2H-tungsten(IV) selenide in P63/mmc, defect pair of O on the Se site and O on the Se site, 2H polytype, at the measured lattice, charge 0, D3h symmetry, atom: the other of the defect's two O, with 3 W and 1 O as neighbours by r2SCAN => largest wavenumber from the one-atom partial Hessian (rest of the lattice frozen) 583 cm⁻¹, Einstein wavenumber along the intermediate principal axis (all other atoms fixed) 462 cm⁻¹, single-atom vibrational frequency in the softest direction with all other atoms frozen 460 cm⁻¹